First-principles data

With HSE12, we obtain for the (001) surface of MnAl2Ge (Cmcm) (15.7 Å film) a theoretical band gap of 0.00 eV.